First-principles data

1. LiBa6Ru2Nb8O30 (Amm2): r2SCAN net magnetic moment 0.00 μB per atom
2. CoGa3 (P4_2/mnm): r2SCAN net magnetic moment 0.00 μB per atom
3. Ca2VO4 (Pbca): r2SCAN+U net magnetic moment 0.00 μB per atom
4. Rh2SbTe6 (Pm): r2SCAN+rVV10 net magnetic moment 0.00 μB per atom
5. CuC5 (Cmcm): r2SCAN+rVV10 net magnetic moment 0.00 μB per atom
6. Sr5As2S2 (R-3m): r2SCAN net magnetic moment 0.00 μB per atom
7. CaNb3O6 (Immm): r2SCAN net magnetic moment 0.00 μB per atom
8. BiSc2F3 (P-1): r2SCAN+rVV10 net magnetic moment 0.00 μB per atom
9. moissanite-6H (silicon carbide): r2SCAN net magnetic moment 0.00 μB per atom
10. YGa3N4 (Pmn2_1): r2SCAN net magnetic moment 0.00 μB per atom
11. YCoHfN3 (Pmmn): r2SCANh net magnetic moment 0.00 μB per atom
12. Rb2PtCr2Se4 (Fmmm): r2SCAN+rVV10 net magnetic moment 0.00 μB per atom
13. NiMnF4 (I4_1md): r2SCAN+U net magnetic moment 0.00 μB per atom
14. Co2HfSnO6 (I4_122): r2SCAN+U+rVV10 net magnetic moment 0.30 μB per atom
15. Ba4Sr2Sn3Tc3O18 (P-1): HSE06 net magnetic moment 0.00 μB per atom
16. Sc2WN4 (Imma): r2SCAN+rVV10 net magnetic moment 0.00 μB per atom
17. Ti3VN4 (Pm-3m): PBEsol net magnetic moment 0.00 μB per atom
18. KNiO2 (P-1): r2SCAN net magnetic moment 0.00 μB per atom
19. Y2CoTi2N5 (Cmcm): r2SCAN net magnetic moment 0.00 μB per atom
20. MnAlZrO5 (Cmc2_1): HSE06 net magnetic moment 0.00 μB per atom
21. WS4 (Pc): r2SCAN+rVV10 net magnetic moment 0.00 μB per atom
22. Mn2VTe5 (P1): r2SCAN+rVV10 net magnetic moment 1.14 μB per atom
23. Sc3MgSi (I4/mmm): r2SCAN (remark: the magnetic order is undecided) net magnetic moment 0.16 μB per atom
24. CuCo3O4 (Cmcm): r2SCAN+U net magnetic moment 0.25 μB per atom
25. In12P10S3 (Cmc21): r2SCAN+rVV10 net magnetic moment 0.00 μB per atom
26. WGe (P4/nmm): r2SCAN net magnetic moment 0.00 μB per atom
27. ZrOSe (P4/nmm): r2SCAN+rVV10 net magnetic moment 0.00 μB per atom
28. tetragonal NiZn: r2SCAN+rVV10 net magnetic moment 0.00 μB per atom
29. Na3ZnMn2FeSc3O10 (Cm): r2SCAN net magnetic moment 0.00 μB per atom
30. ZrMoGa3 (Pmma): r2SCAN net magnetic moment 0.00 μB per atom
31. Nb2B3S (P-3m1): r2SCAN net magnetic moment 0.00 μB per atom
32. K2ReCl2F4 (C2/m): r2SCAN net magnetic moment 0.00 μB per atom